compound	space group	system	functional	remark	electron affinity (EA) [eV]	experiment
InBiSe3	-	Ga replacing In in a sheet, in-plane biaxial strain ε = -0.8%, substitution fraction 1/7	DFT (PBE)	doubtful	4.86	-
Ga2In4TeSe5	Cm, monoclinic	two-dimensional crystal, 2L	HSE06@PBE	-	4.28	-
PtS2 (platinum disulphide)	P-3m1, trigonal	two-dimensional crystal, 3L	r2SCAN+rVV10	-	4.95	-
YNbO4	P2/c	(010) surface, 10.8 Å film	PW91	-	3.93	-
2H-tungsten(IV) telluride	-	two-dimensional crystal, 4L	rev-vdW-DF2	-	3.96	-
Cs2S3 (dicesium trisulfide)	Cmc2_1, orthorhombic	(100) surface, d_slab = 11.4 Å	DFT (PBE)	-	2.30	-
chalcopyrite ZnGeP2	I-42d	(110) surface, 7.8 Å film	r2SCAN+D3(BJ)	-	4.69	ZnGeP2 (I-42d): electron affinity = 3.58 eV
Hg2SSe (11-20)	P3m1, trigonal	d_slab = 8.5 Å	LAK	-	4.59	-
Hg2SeTe (110)	Pmc2_1, orthorhombic	d_slab = 3.9 Å	PBE+D3(BJ)	-	4.20	-
wurtzite gallium monophosphide (11-20)	P6_3mc, hexagonal	d_slab = 3.9 Å	DFT (PBE)	-	3.79	GaP (zincblende, F-43m): electron affinity = 3.65 eV (300 K)
rock-salt silver monochloride (001)	Fm-3m, cubic	d_slab = 10.9 Å	r2SCAN meta-GGA	-	4.15	AgCl (Fm-3m): electron affinity = 3 eV
wurtzite InN	P63mc	(10-10) surface, 9.2 Å film	DFT (PBE)	-	4.75	InN (P63mc): electron affinity = 5.8 eV